Calculated properties

r2SCAN predicts that Cr3Si-type trimolybdenum silicide has a net magnetic moment μ of 0.0 Bohr magnetons per atom.

r2SCAN predicts that hexagonal Ti₇Ni₃ (No. 186) has a net magnetic moment μ of 0.0 Bohr magnetons per atom.

r²SCAN+rVV10 gives tetragonal CuInSiTe₄ (No. 82) a net magnetic moment μ of 0.0 Bohr magnetons per atom.

r²SCAN+rVV10 gives chalcopyrite-type zinc tin diphosphide a net magnetic moment μ of 0.0 Bohr magnetons per atom.

r²SCAN+U predicts that LiVF5·H2O (C2) (remark: the magnetic order is undecided) has a net magnetic moment μ of 0.1 Bohr magnetons per atom.

r2SCAN predicts that orthorhombic Sm₃Rh₂Ge₃ (No. 63) (remark: 4f moments left out) has a net magnetic moment μ of 0.0 Bohr magnetons per atom.

HSE06 predicts that tetragonal Li₂AgF₆ (No. 136) has a net magnetic moment μ of 0.0 Bohr magnetons per atom.

r2SCAN predicts that half-Heusler ScRhTe has a net magnetic moment μ of 0.0 Bohr magnetons per atom.

r2SCAN predicts that monoclinic RbLiMoO₄ (lithium rubidium molybdate) (No. 9) has a net magnetic moment μ of 0.0 Bohr magnetons per atom.

r2SCAN predicts that tetragonal AgCuHgSiS₄ (No. 82) has a net magnetic moment μ of 0.0 Bohr magnetons per atom.

r2SCAN predicts that orthorhombic Y₃MgN (No. 74) has a net magnetic moment μ of 0.0 Bohr magnetons per atom.

r2SCAN predicts that rhombohedral TbFeCl (No. 166) (remark: 4f moments left out; the magnetic order is undecided) has a net magnetic moment μ of 0.4 Bohr magnetons per atom.

PBEsol predicts that tetragonal YFe₂Si₂ (No. 139) has a net magnetic moment μ of 0.0 Bohr magnetons per atom.

r2SCAN predicts that orthorhombic Y₂Co₂Al (No. 71) (remark: the magnetic order is undecided) has a net magnetic moment μ of 0.5 Bohr magnetons per atom.

r2SCAN predicts that tetragonal AgZn₂AlS₄ (No. 82) has a net magnetic moment μ of 0.0 Bohr magnetons per atom.

r²SCAN+rVV10 gives trigonal LiGeSbTe₃ (No. 156) a net magnetic moment μ of 0.0 Bohr magnetons per atom.

r²SCAN+rVV10 gives NH4AlF4 (P42/mbc) a net magnetic moment μ of 0.0 Bohr magnetons per atom.

r2SCAN predicts that tetragonal ZrTi₂Ga₄ (No. 139) has a net magnetic moment μ of 0.0 Bohr magnetons per atom.

r2SCAN gives tetragonal BaSO₄ (barium sulphate) (No. 141) a net magnetic moment μ of 0.0 Bohr magnetons per atom.

r2SCAN gives YZr5N6 (C2/m) a net magnetic moment μ of 0.0 Bohr magnetons per atom.

r2SCAN predicts that Li3OCl (Pm-3m) has a net magnetic moment μ of 0.0 Bohr magnetons per atom.

r2SCAN gives trigonal LaIr₂O₆ (No. 162) a net magnetic moment μ of 0.0 Bohr magnetons per atom.

HSE06+D3 predicts that ZrSbSe (Immm) has a net magnetic moment μ of 0.0 Bohr magnetons per atom.

r2SCAN gives triclinic Cs₃SbH₂ (No. 2) a net magnetic moment μ of 0.0 Bohr magnetons per atom.